Crystal, Space group, Theory, "Strength of the most intense infrared absorption line from 770 to 1250 cm⁻¹, normalised to the whole-spectrum total [%]", IIR of the most intense line in the range 770–1250 cm⁻¹ [km/mol per formula unit], Volume-normalized sum of IR mode intensities from 770 to 1250 cm⁻¹ [km/mol per Å³]
rhombohedral silicon oxide phosphate, R-3, r2SCAN meta-GGA, 14, 4381, 44.12
Te2SO7, Pmn21, r2SCAN+rVV10, 12, 1238, 26.16